Computed values

monoclinic Bi₂O₃ (010) covered by orthorhombic Na₂S₅ (011) was studied in r²SCAN+rVV10 with HSE06 band edges (remark: this method missed its lab check), where its conduction offset (film less substrate) equals 0.38 eV.
Al₂CuIr₂CrZr₂ (space group P-4m2, no. 115) was studied in r²SCAN+SOC, where its orbital moments (spins along a, Al) equals -0.002 μB.